Simulation summary

According to DFT-PBE, Co5Ir (space group Amm2) ((100) in-plane biaxial strain of +2%) has a volume of 12 Å³ per atom. At the PET-OMat-S (machine-learned potential) level, CsCl-type CoSi shows a volume of 11 Å³ per atom. At the DFT-PBE level, Heusler InCu2Lu (under 15 GPa) shows a lattice constant a of 6.305 Å, a density of 11.05 g/cm³, a mean distance to the nearest neighbour of 2.730 Å, a shortest distance from In to its first shell of neighbours of 2.730 Å, a longest distance from In to its first shell of neighbours of 2.730 Å and a change in volume of -11.71 %. When InCu2Lu (MnCu2Al type, Fm-3m) at ambient pressure is measured, a = 6.509 Å. According to DFT (LDA), Co2Li9Sr (space group P6/mmm) (remark: doubtful: it includes the strain energy of another functional's geometry) has an energy of formation of 0.3 eV per atom. According to DFT-PBE, PtRb2S2 (space group Immm) (uniaxial strain ε = -1.2% along [100]) (remark: doubtful) has a hole mass (harmonic mean over directions) of 1.418 m_e. According to PBE+D3(BJ), trigonal Te (space group P3121) (uniaxial strain ε = -1% along [1-100]) has a calculated band gap of 0.0 eV. When unstrained Te (P3121) is measured, the band gap is 0.33 eV (0 K). At the DFT-r2SCAN level, MnCrSe2 (space group P4/mmm) shows a volume of 20 Å³ per atom. At the DFT-r2SCAN level, ordered Ge0.5Si0.5O2 (space group P321) ((0001) in-plane biaxial strain of +2%) shows a volume of 17 Å³ per atom. At the MACE-MPA-0 (machine-learned potential) level, In2CO (space group R-3m) shows an energy of formation of 0.0 eV per atom. At the PET-MAD-S 1.6 (machine-learned potential) level, NbSiC2 (space group P63mc) shows a lowest optical phonon at the zone centre (negative if imaginary) of 93.58 cm⁻¹. At the MACE-MPA-0 (machine-learned potential) level, ScAlO3 (space group C2/m) (remark: without LO-TO splitting) shows a top optical phonon of 742 cm⁻¹. According to GW (G0W0@PBE), ordered Cd0.5Hg0.5S (space group P-4m2) has a calculated band gap of 0.7 eV.